Calculated properties

DD-PBE0 on HSE06 geometries predicts that interstitial F in wurtzite GaN in P63mc (charge 0, spin 1/2, about Cs symmetry, nucleus: Ga with 1 F at 1.87 Å and 3 N at 1.90 to 1.92 Å, 3.03 Å from the atom with the most spin) (remark: this charge is never the stable one) has a ⁶⁹Ga nuclear quadrupole coupling eQV_zz/h of 71.1 MHz and a spin density integrated over the atom's Voronoi cell of 0.000 electrons.